The vacancy-mediated Al self-diffusion jump in Al2La in Fd-3m, no. 227 (jump vector (0, 0.25, 0.25) in fractional coordinates, jump length 2.88 Å) was studied in GGA-PBEsol (remark: not checked against measurements), where its forward hop barrier equals 0.86 eV.
Within r²SCAN, the vacancy-mediated Hf self-diffusion jump in HfSi2 in Cmcm, no. 63 (jump vector (0, -0.21, -0.5) in fractional coordinates, jump length 3.58 Å) (remark: not checked against measurements; another atom leaves its site on the way) is found to have a forward hop barrier of 5.64 eV.
The vacancy-mediated jump of one V solute atom into an adjacent vacant Rh site in Rh in Fm-3m, no. 225 (jump vector (0, 0.5, 0.5) in fractional coordinates, jump length 2.69 Å) was studied in r²SCAN (remark: not checked against measurements; not relaxed in its magnetic state), where its forward hop barrier equals 1.60 eV.
The vacancy-mediated Al self-diffusion jump in AuAl in P2_1/m, no. 11 (hop of 2.94 Å from Al Wyckoff position 2e (closest atom Au, 2.59 Å away) to a symmetry-equivalent position, Δr = (-0.11, -0.5, 0.36) in reduced coordinates of the β = 92° cell) was studied in r²SCAN (remark: not checked against measurements), where its forward hop barrier equals 0.71 eV.
Within r²SCAN, the jump of one solute In atom into a neighboring Ru vacancy in Ru in P63/mmc (2.64 Å jump with fractional vector 0.33, 0.67, 0.5) (remark: not checked against measurements) is found to have a forward hop barrier of 0.89 eV.
The vacancy-mediated Al self-diffusion jump in Al2Ti in Cmmm, no. 65 (Al(2b) → Al(4j) jump, 2.88 Å, fractional vector (0, -0.17, 0.5), a < b) was studied in GGA-PBEsol (remark: not checked against measurements), where its forward hop barrier equals 1.04 eV and its reverse migration barrier equals 1.59 eV.
The vacancy-mediated Si self-diffusion jump in CaSi2 in R-3m, no. 166 (Si(6c) → Si(6c) jump between equivalent sites, d = 3.87 Å, fractional displacement (0, 1, 0), site with nearest neighbor Si at 2.43 Å) was studied in GGA-PBEsol (remark: not checked against measurements; the jump passes through an intermediate minimum), where its forward hop barrier equals 1.20 eV.
Within r²SCAN, the jump of one solute Co atom into a neighboring Ag vacancy in Ag in Fm-3m (2.9 Å jump with fractional vector 0, 0.5, 0.5) (remark: not checked against measurements) is found to have a forward hop barrier of 0.60 eV.
The vacancy-mediated Al self-diffusion jump in CuAl2 in I4/mcm, no. 140 (jump vector (0.18, 0.18, -0.5) in fractional coordinates, jump length 2.85 Å) was studied in RPBE (remark: not checked against measurements), where its forward hop barrier equals 0.52 eV.
Within r²SCAN, the jump of one host Al atom into a neighboring Al vacancy in Al5Mo in R-3c (2.83 Å jump with fractional vector -0.33, -0.67, 0, from the 12c Al site to an equivalent one) (remark: not checked against measurements) is found to have a forward hop barrier of 0.53 eV.
The jump of one solute Re atom into a neighboring W vacancy in W in Im-3m (2.74 Å jump with fractional vector 0.5, 0.5, 0.5) was studied in r²SCAN (remark: not checked against measurements), where its forward hop barrier equals 2.03 eV.
The vacancy-mediated Cu self-diffusion jump in CuAl in C2/m, no. 12 (2.63 Å hop, Δr = (-0.15, 0, -0.47) in fractional coordinates of the cell with β = 125°, Cu 4i site (NN Al, 2.38 Å) → Cu 4i site (NN Al, 2.49 Å)) was studied in r²SCAN (remark: not checked against measurements), where its forward hop barrier equals 1.06 eV and its reverse migration barrier equals 0.86 eV.
Within RPBE, the jump of one solute Zn atom into a neighboring Cu vacancy in Cu in Fm-3m (2.53 Å jump with fractional vector 0, 0.5, 0.5) (remark: not checked against measurements) is found to have a forward hop barrier of 0.48 eV.
The migration of a substitutional Ta impurity atom into a neighboring V_Al in Al in Fm-3m, no. 225 (jump vector (0, 0.5, 0.5) in fractional coordinates, jump length 2.83 Å) was studied in GGA-PBEsol (remark: not checked against measurements), where its forward hop barrier equals 1.73 eV.
Within RPBE, the jump of one host Ni atom into a neighboring Ni vacancy in Al3Ni in Pnma (3.77 Å jump with fractional vector 0.5, 0, -0.39) (remark: not checked against measurements; the jump passes through an intermediate minimum) is found to have a forward hop barrier of 2.71 eV.
The migration of a substitutional W impurity atom into a neighboring V_Nb in Nb in Im-3m, no. 229 (jump vector (0.5, 0.5, 0.5) in fractional coordinates, jump length 2.86 Å) was studied in GGA-PBEsol (remark: not checked against measurements), where its forward hop barrier equals 1.13 eV.